First-principles data

transition-state theory on optB88-vdW//r²SCAN+rVV10 predicts that the reaction WF5* + H2 → WHF4* + HF on amorphous HfO$_{2}$ with 6.7 OH nm⁻² after the reaction O-H* + WF$_{6}$ → O-WF$_{5}$* + HF (10 Pa gas pressure, 1.19 nm² cell) (remark: not checked against measurements; one patch of a glass that a learned potential made; the precursor's own reaction is doubtful) has an activation energy of the reaction from the adsorbed state, from the local Arrhenius slope at 250 °C of 1.71 eV, a log10 of the rate constant from the adsorbed state in s⁻¹ at 250 °C of -5.9, a base-10 logarithm of the reverse rate coefficient in s⁻¹ at 250 °C of 3.1, an Arrhenius desorption energy E$_{des}$ of the gaseous product, T = 250 °C of 0.33 eV, a log10 k in s⁻¹ for the product desorption step at 250 °C of 12.3 and a log10 of the reaction probability per impingement at T = 250 °C of -19.0.

r²SCAN+rVV10 predicts that the reaction [C2H5S]* + MoCl5 → Cl* + [C2H5S]MoCl4* at a full inhibitor layer of ethanethiol (bound by EtSH → C2H5S* + ½ H2; 5.0 per nm²) on pristine (100) surface of TiN (1.78 nm² surface unit cell) (remark: not checked against measurements; other bonds change too) has an overall reaction energy, separated reactants to separated products of -0.27 eV.